Simulation summary

compound  case  functional  remark  ΔE_seg for the most stable segregation site, bulk Ir substitutional reference (negative = attractive) [eV]
Th segregated at the Σ5 (210)[001] symmetric tilt grain boundary in fcc Ir  one solute per 0.83 nm² of boundary area  GGA-PBEsol  the same calculation in r2SCAN missed its lab check  -3.00
interfacial Cl in the Ir(111)/N-TiN(111) coincidence interface (N-terminated TiN)  1 solute per 1.02 nm², 16:13 surface unit cell match, twist angle 13.9°, TiN strain 0.8% and 0.8%  RPBE  not checked against measurements; an idealized interface, with no sites tried inside the TiN  -3.78
Al at the Ir/TaN coincidence phase boundary, (111) plane of Ir against the Ta-terminated (0001) plane of WC-type TaN  1 solute per 1.02 nm², 16:13 surface unit cell match, twist angle 13.9°, TaN strain 2.7% and 2.7%  GGA-PBEsol  not checked against measurements; an idealized interface, with no sites tried inside the TaN  -0.09